crystal  case  functional  remark  result
bare cubic TaN(100), distorted  surface Ta atom (bonded to 5 N, and to Si of the adsorbate; 0.6 Å below the adsorbate-free surface's top heavy atom) beside reacted SiHCl3 (split into Cl2HSi (on Ta) and Cl (on Ta)), coverage 0.65 per nm²  PBEsol ΔSCF on r²SCAN+rVV10 geometries  its lab check passed, but had no case like this; the thin slab distorts; the surface is metastable, as it has a lower form; the slab is probably too thin, so it may be 0.4 eV off; other products may be lower  binding energy offset of the tantalum 4f7/2 photoemission peak from the substrate's own peak -0.43 eV
dehydrated a-SiO₂ (strained, exposed Si sites, 1.4 free OH nm⁻²)  Ta atom (bonded to 5 Cl, and to O of the surface) of intact adsorbed TaCl5, adsorbed at an areal density of 0.69/nm²  r²SCAN ΔSCF on r²SCAN+rVV10 geometries  not checked against measurements; one small patch, and a learned potential made the glass; the surface is metastable, as it has a lower form; at best metastable, as a reacted form is lower; a bond of the surface opens; less sure for a transition metal in a compound  Ta 4f7/2 binding energy shift relative to Ta bonded to 5 Cl in gas-phase TaCl₅ -2.32 eV; Ta 4f7/2 BE shift, initial-state part (reference: Ta bonded to 5 Cl in gas-phase TaCl₅) -1.50 eV; final-state term of ΔBE(Ta 4f7/2) vs. gas-phase TaCl₅ (reference Ta bonded to 5 Cl) -0.82 eV